First-principles data

We ran r2SCAN+rVV10 on the band of the bend of CH bonded to two C and Hf (mixed with the C-C stretch of CH bonded to two C and Hf; the 3rd highest in wavenumber of 5 such; 2 modes per cell) at the reacting site before the step O-Hf(C5H5)(NMe2)2* → O-HfH(C5H5)(NMe2)* + MeN=CH2 (earlier: HfCp(NMe2)3 binds at O-H and loses NMe2 as HNMe2) on α-cristobalite SiO2(101) with 4.9 single silanols per nm² (1.6 nm² cell) (remark: such values missed their lab check in r2SCAN+rVV10) and found that its harmonic wave number of the lowest-energy mode in the band is 1030 cm-1 and its upper end of the band's harmonic frequency range is 1046 cm-1.
When the band of the rock of CH3 bonded to Si (the highest in wavenumber of 3 such; 3 modes per cell) at the reacting site after the step Si-H* + SiMe3Cl → Si-SiMe3* + HCl on Si(100)-(2×1), with one H on each dimer atom (1.2 nm² cell) is calculated with r2SCAN+rVV10 (remark: the product may have lower forms), the harmonic wave number of the lowest-energy mode in the band is 845 cm-1 and the upper end of the band's harmonic frequency range is 850 cm-1.
When the band of the scissor of NH2 bonded to Hf and Si (the lower in wavenumber of 2 such; 2 modes per cell) at the reacting site after the step N-H* + Hf(OMe)4 → N-Hf(OMe)3* + MeOH on β-Si₃N₄(0001) with surface densities of 6.0 nm⁻² for NH₂ and 6.0 nm⁻² for NH (1.5 nm² surface cell) is calculated with r2SCAN+rVV10 (remark: such values missed their lab check in r2SCAN+rVV10; the product may have lower forms), the harmonic wave number of the lowest-energy mode in the band is 1546 cm-1 and the upper end of the band's harmonic frequency range is 1552 cm-1.
When the band of the bend of OH bonded to two Al (mixed with the bend of OH bonded to two Al and Hf; the 3rd highest in wavenumber of 4 such; 5 modes per cell) at the reacting site after the step O-H* + O-HfCl3* → (O)2HfCl2* + HCl (earlier: HfCl4 binds at O-H and loses Cl as HCl) on hydroxylated α-Al2O3(0001), with 15.3 bridging OH per nm² (1.4 nm² cell) is calculated with r2SCAN+rVV10 (remark: such values missed their lab check in r2SCAN+rVV10; the product may have lower forms; less sure, as it couples to atoms that were held), the harmonic wave number of the lowest-energy mode in the band is 804 cm-1, the upper end of the band's harmonic frequency range is 858 cm-1, the harmonic wavenumber ν̃ probed by a surface-normal electric field is 823 cm-1 and the harmonic frequency ω as probed by a surface-parallel IR field is 829 cm-1.